DFT-r2SCAN predicts that the W(Cr) defect in CrNbN [P4/nmm, no. 129] (1 in every 8 substituted) has a substitutional energy of -0.03 eV.

DFT-PBEsol gives the V(F)⁰ defect in GaFeCsF₆ [P312, no. 149] (27-atom simulation cell) (remark: doubtful) a calculated largest energy gap near the Fermi level of 0.845 eV.

BEEF-vdW gives a (112̄0)-oriented surface of Al₄NP₃ [R3m, no. 160] (5.5-Å-thick slab) an electron affinity χ of 4.96 eV.

r2SCAN+D4 predicts that ZnSiSb2 [I-42d] has a CBM effective mass of 0.16 m₀.

DFT-HSE06 gives In8N4P2SbAs [Cm] a calculated band gap of 0.00 eV.

MS-B86bl gives a (112̄0)-oriented surface of GaCuNiLa [R3m, no. 160] (10.5-Å-thick slab) a work function φ of 3.37 eV.

DFT-PBEsol gives a thin (100)-oriented layer of CoZrBC (thickness: approx. 10 Å, indexing: ordered cell) an electronic density of states near the Fermi level (within about 0.2 eV) of 0.505 states/eV per atom.

DFT-r2SCAN gives the In(Ag) defect (next to 10 Ag and 2 Au) in Ag₇Au₂ [P3̄1m, no. 162] (1 in every 21 substituted) (remark: doubtful) an electronic density of states near the Fermi level (within about 0.4 eV) of 0.300 states/eV per atom.

DFT-r2SCAN gives Ni₆MnCr [P4/mmm, no. 123] an electronic density of states near the Fermi level (within about 0.4 eV) of 0.869 states/eV per atom, a DOS spin polarization near E_F of 12.61 % and a max. atomic spin moment m_s of 3.660 Bohr magnetons.

PET-OMAD-S+D3(BJ) (machine-learned potential) gives In4Se3S [P2/m] a B_0 of 36 GPa.

DFT-r2SCAN gives the Si(Sb) defect in Sn₃Mg₄Ba₂Sb [P4̄m2, no. 115] (1 in every 4 substituted) (remark: doubtful) an electronic density of states near the Fermi level (within about 0.4 eV) of 0.241 states/eV per atom.

DFT-r2SCAN predicts that a (0001)-oriented surface of Ni3Sn-type InNi₃ (4.2-Å-thick slab) has an electronic density of states near the Fermi level (within about 0.2 eV) of 0.822 states/eV per atom, a DOS spin polarization near E_F of -53.47 % and a max. atomic spin moment m_s of 0.561 Bohr magnetons.

r2SCAN+SOC predicts that Sc2Pd2Sn [R-3m] has an electronic density of states near the Fermi level (within about 0.2 eV) of 0.209 states/eV per atom.

DFT-r2SCAN predicts that the Cd(Bi) defect in rhombohedral perovskite AlBiO₃ (1 in every 8 substituted) has a length of lattice vector a of 5.349 angstrom, a unit-cell parameter c of 13.22 angstrom, a doped-site bond distance d_avg, averaged over the 6 nearest neighbours of 2.407 angstrom and an atomic volume change ΔΩ/Ω_0 of -1.880 %.

In experiments on Al2Pt (Fm-3m), a = 5.91 Å (fluorite, 298 K). DFT-r2SCAN predicts that fluorite-type Al₂Pt [Fm3̄m, no. 225] has a length of lattice vector a of 5.901 angstrom.

SOGGA gives Si substituting for C in La3Rh2C2N3 [I4/mmm] (1 in 10) an electronic density of states near the Fermi level (within about 0.4 eV) of 0.297 states/eV per atom.

DFT-HSE06 predicts that Ga₂Ca₅N₄ [Cmce, no. 64] (remark: doubtful: it includes the strain energy of another functional's geometry) has a formation energy per atom of -0.74 eV atom⁻¹.

DFT-r2SCAN predicts that a neutral Zn vacancy (site 2 of 2) in Cd5Zn2S7 [Cm] (28-atom cell) (remark: doubtful: the moment doesn't fit the electron count, so bands are partly filled on this k-mesh) has a calculated largest energy gap near the Fermi level of 1.570 eV and a calculated HOMO-LUMO gap of 0.000 eV.

SevenNet-0 (machine-learned potential) predicts that Ti2MnFe [P4/mmm] has a B_0 of 161 GPa.

MACE-MPA-0+D3(BJ) (machine-learned potential) gives the V(Zr)⁰ defect in TiZr₂HfO₈ [C2/m, no. 12] (relative to the pure elements, supercell of 36 atoms) a ΔE_f of 14.52 eV.

vdW-DF-cx gives a (110)-oriented surface of ZnIr₃Ru₂ [P4/mmm, no. 123] (7.6-Å-thick slab) an electronic density of states near the Fermi level (within about 0.2 eV) of 1.167 states/eV per atom.

N12 predicts that the V(Mn)⁰ defect (next to 4 Mn and 8 Pd) in ZnPd₄Mn₃ [I4/mmm, no. 139] (relative to the pure elements, supercell of 32 atoms) (remark: doubtful: it includes the strain energy of another functional's geometry) has a ΔE_f of 1.46 eV.

RPA@r2SCAN gives Be₄SiC₃N₈ [C2, no. 5] a formation energy per atom of -0.60 eV atom⁻¹.

DFT-r2SCAN predicts that the V(O)⁰ defect (site 2 of 3) in RhPO₅ [C2/c, no. 15] (28-atom simulation cell) has a cell spin magnetic moment of 0.021 Bohr magnetons and a max. atomic spin moment m_s of 0.462 Bohr magnetons.